DFT results

Compound  Functional  Nearest surface Co distance from adsorbate Al [Å]  d_min(Al_ads-Al_surf) [Å]  Nearest surface Co distance from adsorbate C [Å]  Nearest surface Al distance from adsorbate C [Å]  Longest C–C bond in the adsorbed species [Å]  d(Al–C) in the adsorbate [Å]
Al(N(CH3)2)(EtCp) adsorbed on Al/Co-terminated CoAl(110)  rev-vdW-DF2  2.39  2.54  2.06  2.31  1.53  2.20